Simulation summary

At the r2SCAN+rVV10 level, a surface Si atom (bonded to 2 O and N, and to O of the adsorbate; 1.8 Å below the adsorbate-free surface's top heavy atom) beside the adsorbed product of the step NH2* + H2O2 → OOH* + NH3 on NH<sub>2</sub>-, OH- and NH-terminated amorphous Si<sub>2</sub>N<sub>2</sub>O (1.7, 3.4 and 3.4 per nm², respectively) (surface coverage 0.85 nm⁻²) (remark: one small patch, and a learned potential made the glass; the surface is metastable, as it has a lower form; the product may have lower forms) shows a silicon–oxygen bond length of 1.63 angstrom, a silicon–nitrogen bond length of 1.69 angstrom and a Si–O(ads) bond length of 1.66 angstrom.